Simulation summary

With rev-vdW-DF2, we obtain for Co(0001) with adsorbed CH$_3$NC a minimum bond length from adsorbed-species carbon to surface cobalt of 1.92 Å, a d$_{max}$(C-N) within the adsorbate of 1.44 Å and a C–H bond distance in the adsorbate of 1.10 Å. Calculations on CHCC adsorbed on Al/Co-terminated CoAl(110) with rev-vdW-DF2 yield a minimum bond length from adsorbed-species carbon to surface cobalt of 1.85 Å, a minimum bond length from adsorbed-species carbon to surface aluminum of 2.06 Å, a maximum C–C bond distance in the adsorbate of 1.38 Å and a C–H bond distance in the adsorbate of 1.10 Å. With rev-vdW-DF2, we obtain for cyclo[CH$_2$CH$_2$CHCHCH]/CoSi$_2$(111) adsorption system (Si-terminated surface) a minimum bond length from adsorbed-species carbon to surface cobalt of 2.03 Å, a minimum bond length from adsorbed-species carbon to surface silicon of 1.93 Å and a maximum C–C bond distance in the adsorbate of 1.55 Å.